First-principles data

When bct indium(101) deposited on cubic ScNiSb(110) is calculated with r2SCAN+rVV10 (remark: this method failed a lab check: work of separation), the work of separation W_sep is 1.51 J/m^2.
When wurtzite-stannite copper zinc silicon sulfide (010) contacted by α-Al(110) is calculated with r2SCAN+rVV10 with HSE06 band edges (remark: this method failed a lab check: a barrier's change between two metals on one substrate), the Schottky barrier to the conduction band is 1.42 eV and the Schottky barrier to the valence band is 1.28 eV.